a learned potential, which relaxed it where DFT didn't gives TcPt2Cd (P4/mmm) a MLIP-optimized volume of 15.44 Å³ per atom, a formation energy from geometry optimization with a machine learning interatomic potential alone of -0.238 eV per atom and an E_hull (ML potential only, no DFT relaxation) of 64 meV/atom.

GGA-PBEsol predicts that Li2CaSi3 (Cmcm) has a density of 2.23 g/cc and a density of states at the Fermi level of 0.32 per eV per atom.